DFT results

Compound; Symmetry; System; Method; Remark; Result
α-SnO; P4/nmm; Li on Sn's site, with the pure elements as reservoirs; DFT-HSE06; "an unsure finite-size correction; not checked against measurements"; "midgap formation energy -1.80 eV; thermodynamically stable charge state at EF = E_VBM + Eg/2 -1 e; formation energy at the VBM for charge state -1 -1.63 eV"
ScAl7N8; Cm; interstitial Fe, an ordered alloy, with the pure elements as reservoirs; r2SCAN with HSE06 band edges; "a lower state may be missing; not checked against measurements"; "midgap formation energy 4.62 eV; thermodynamically stable charge state at EF = E_VBM + Eg/2 1 e"
tungsten trioxide; P2₁/c, monoclinic; interstitial K (Kᵢ), with the pure elements as reservoirs; rev-vdW-DF2 with HSE06 band edges; "a lower state may be missing; not checked against measurements"; "midgap formation energy -3.12 eV; thermodynamically stable charge state at EF = E_VBM + Eg/2 1 e"
zinc selenide; -; interstitial F (Fᵢ), with the pure elements as reservoirs; DFT-HSE06; "a lower state may be missing; not checked against measurements"; "midgap formation energy -1.71 eV; thermodynamically stable charge state at EF = E_VBM + Eg/2 -1 e; formation energy at the VBM for charge state +1 -1.27 eV; formation energy at the VBM for charge state -1 -0.50 eV"
aluminum nitride; -; interstitial Au (Auᵢ), with the pure elements as reservoirs; r2SCAN with HSE06 band edges; "a lower state may be missing; not checked against measurements"; "midgap formation energy 8.41 eV; thermodynamically stable charge state at EF = E_VBM + Eg/2 1 e"
2H-molybdenum diselenide; P6₃/mmc, hexagonal; Zr incorporated on the Mo sublattice (Zr_Mo), with the pure elements as reservoirs; r2SCAN+rVV10 with HSE06 band edges; not checked against measurements; "midgap formation energy -1.29 eV; thermodynamically stable charge state at EF = E_VBM + Eg/2 -1 e"
Al₇BN₈; Cm, monoclinic; interstitial Mg (Mgᵢ), an ordered alloy, with the pure elements as reservoirs; r2SCAN with HSE06 band edges; "a lower state may be missing; not checked against measurements"; "midgap formation energy 1.79 eV; thermodynamically stable charge state at EF = E_VBM + Eg/2 2 e"
YAG (Y3Al5O12); Ia-3d; interstitial W, with the pure elements as reservoirs; r2SCAN with HSE06 band edges; "a lower state may be missing; an unsure finite-size correction; not checked against measurements"; "midgap formation energy 6.50 eV; thermodynamically stable charge state at EF = E_VBM + Eg/2 4 e"
zinc-blende Ge₀.₅Si₀.₅; -; Cu incorporated on the Si sublattice (Cu_Si), with the pure elements as reservoirs; DFT-HSE06; "a lower state may be missing; not checked against measurements"; "midgap formation energy 1.78 eV; thermodynamically stable charge state at EF = E_VBM + Eg/2 -1 e; formation energy at the VBM for charge state +1 1.97 eV; formation energy at the VBM for charge state 0 2.00 eV; formation energy at the VBM for charge state -1 2.33 eV; formation energy at the VBM for charge state -2 3.25 eV"
h-BN; P63/mmc; interstitial Al, with the pure elements as reservoirs; r2SCAN+rVV10 with HSE06 band edges; "a lower state may be missing; not checked against measurements"; "midgap formation energy 5.08 eV; thermodynamically stable charge state at EF = E_VBM + Eg/2 1 e"
zinc-blende InSb; F-43m; Sn on In's site, with the pure elements as reservoirs; r2SCAN+rVV10 with HSE06 band edges; "an unsure finite-size correction; not checked against measurements"; "midgap formation energy 0.36 eV; thermodynamically stable charge state at EF = E_VBM + Eg/2 1 e"
aluminum arsenide; -; interstitial Si (Siᵢ), with the pure elements as reservoirs; r2SCAN with HSE06 band edges; "a lower state may be missing; not checked against measurements"; "midgap formation energy 3.92 eV; thermodynamically stable charge state at EF = E_VBM + Eg/2 2 e"
2H-tungsten disulfide; -; Ta incorporated on the W sublattice (Ta_W), with the pure elements as reservoirs; rev-vdW-DF2 with HSE06 band edges; not checked against measurements; "midgap formation energy -1.30 eV; thermodynamically stable charge state at EF = E_VBM + Eg/2 -1 e"
monoclinic hafnium oxide; P2₁/c, monoclinic; N incorporated on the O sublattice (N_O), on the 4e site with 3 Hf + 1 O neighbours at a mean 2.19 Å, with the pure elements as reservoirs; r2SCAN with HSE06 band edges; not checked against measurements; "midgap formation energy 4.81 eV; thermodynamically stable charge state at EF = E_VBM + Eg/2 -1 e"
CdI2-type hafnium disulfide; -; Cl incorporated on the S sublattice (Cl_S), with the pure elements as reservoirs; rev-vdW-DF2 with HSE06 band edges; not checked against measurements; "midgap formation energy -0.82 eV; thermodynamically stable charge state at EF = E_VBM + Eg/2 1 e"
indium gallium zinc oxide; R3m, rhombohedral; As incorporated on the Ga sublattice (As_Ga), with the pure elements as reservoirs; rev-vdW-DF2 with HSE06 band edges; not checked against measurements; "midgap formation energy 1.75 eV; thermodynamically stable charge state at EF = E_VBM + Eg/2 2 e"
ordered PbZr₀.₅Ti₀.₅O₃; R3m, rhombohedral; Hf incorporated on the Ti sublattice (Hf_Ti), with the pure elements as reservoirs; r2SCAN with HSE06 band edges; not checked against measurements; "midgap formation energy -1.11 eV; thermodynamically stable charge state at EF = E_VBM + Eg/2 0.00 e"
indium arsenide; -; Ge incorporated on the In sublattice (Ge_In), with the pure elements as reservoirs; r2SCAN+rVV10 with HSE06 band edges; not checked against measurements; "midgap formation energy 0.67 eV; thermodynamically stable charge state at EF = E_VBM + Eg/2 1 e"
t-zirconia; -; Sn incorporated on the Zr sublattice (Sn_Zr), with the pure elements as reservoirs; rev-vdW-DF2 with HSE06 band edges; not checked against measurements; "midgap formation energy 5.89 eV; thermodynamically stable charge state at EF = E_VBM + Eg/2 0.00 e"
ordered In₀.₁₂₅Al₀.₈₇₅N; Cm, monoclinic; Si incorporated on the N sublattice (Si_N), an ordered alloy, on the 2a site with 4 Al neighbours at a mean 1.94 Å, with the pure elements as reservoirs; DFT-HSE06; not checked against measurements; "midgap formation energy 7.18 eV; thermodynamically stable charge state at EF = E_VBM + Eg/2 0.00 e; formation energy at the VBM for charge state +1 5.24 eV; formation energy at the VBM for charge state 0 7.18 eV; formation energy at the VBM for charge state -1 9.80 eV"
bixbyite yttrium oxide; -; interstitial Au (Auᵢ), with the pure elements as reservoirs; DFT-HSE06; "a lower state may be missing; not checked against measurements"; "midgap formation energy 4.57 eV; thermodynamically stable charge state at EF = E_VBM + Eg/2 1 e; formation energy at the VBM for charge state +4 -0.76 eV; formation energy at the VBM for charge state +3 -0.67 eV; formation energy at the VBM for charge state +1 1.75 eV"
boron carbide; Cm, monoclinic; Cl incorporated on the C sublattice (Cl_C), on the 2a site with 4 B neighbours at a mean 1.56 Å, with the pure elements as reservoirs; rev-vdW-DF2 with HSE06 band edges; "not converged with the cell's size; not checked against measurements"; "midgap formation energy 6.31 eV; thermodynamically stable charge state at EF = E_VBM + Eg/2 1 e"
c-boron phosphide; -; interstitial Si (Siᵢ), with the pure elements as reservoirs; r2SCAN with HSE06 band edges; "a lower state may be missing; not checked against measurements"; "midgap formation energy 8.54 eV; thermodynamically stable charge state at EF = E_VBM + Eg/2 0.00 e"
2H-MoS2; P63/mmc; interstitial F, with the pure elements as reservoirs; rev-vdW-DF2 with HSE06 band edges; "a lower state may be missing; not checked against measurements"; "midgap formation energy -1.01 eV; thermodynamically stable charge state at EF = E_VBM + Eg/2 -1 e"
YAl₃N₄; Cm, monoclinic; Ti incorporated on the Y sublattice (Ti_Y), an ordered alloy, with the pure elements as reservoirs; rev-vdW-DF2 with HSE06 band edges; not checked against measurements; "midgap formation energy -1.83 eV; thermodynamically stable charge state at EF = E_VBM + Eg/2 1 e"
indium phosphide; -; B incorporated on the P sublattice (B_P), with the pure elements as reservoirs; DFT-HSE06; not checked against measurements; "midgap formation energy 3.54 eV; thermodynamically stable charge state at EF = E_VBM + Eg/2 -2 e; formation energy at the VBM for charge state 0 4.06 eV; formation energy at the VBM for charge state -1 4.37 eV; formation energy at the VBM for charge state -2 4.95 eV"
beta-molybdenum disilicide; -; S incorporated on the Si sublattice (S_Si), with the pure elements as reservoirs; rev-vdW-DF2 with HSE06 band edges; "an unsure finite-size correction; not checked against measurements"; "midgap formation energy 2.32 eV; thermodynamically stable charge state at EF = E_VBM + Eg/2 0.00 e"
α-alumina; R3̄c, rhombohedral; Fe incorporated on the Al sublattice (Fe_Al), with the pure elements as reservoirs; DFT-HSE06; "a hybrid suits this metal reservoir poorly; not checked against measurements"; "midgap formation energy 3.90 eV; thermodynamically stable charge state at EF = E_VBM + Eg/2 0.00 e; formation energy at the VBM for charge state +2 2.26 eV; formation energy at the VBM for charge state +1 2.76 eV; formation energy at the VBM for charge state 0 3.90 eV; formation energy at the VBM for charge state -1 8.12 eV"
sinoite (disilicon dinitride oxide); -; interstitial Mg (Mgᵢ), with the pure elements as reservoirs; rev-vdW-DF2 with HSE06 band edges; "a lower state may be missing; an unsure finite-size correction; not checked against measurements"; "midgap formation energy 0.99 eV; thermodynamically stable charge state at EF = E_VBM + Eg/2 2 e"
α-gallium oxide; R3̄c, rhombohedral; interstitial N (Nᵢ), with the pure elements as reservoirs; DFT-HSE06; "a lower state may be missing; not checked against measurements"; "midgap formation energy 5.73 eV; thermodynamically stable charge state at EF = E_VBM + Eg/2 3 e; formation energy at the VBM for charge state +3 -1.23 eV; formation energy at the VBM for charge state 0 5.95 eV; formation energy at the VBM for charge state -1 9.17 eV"
beta-silicon nitride; -; K incorporated on the Si sublattice (K_Si), with the pure elements as reservoirs; r2SCAN with HSE06 band edges + a polaron self-interaction correction; "not converged with the cell's size; not checked against measurements"; "midgap formation energy 7.30 eV; thermodynamically stable charge state at EF = E_VBM + Eg/2 -2 e"
zinc-blende boron arsenide; -; interstitial H (Hᵢ), with the pure elements as reservoirs; r2SCAN with HSE06 band edges; not checked against measurements; "midgap formation energy 2.36 eV; thermodynamically stable charge state at EF = E_VBM + Eg/2 0.00 e"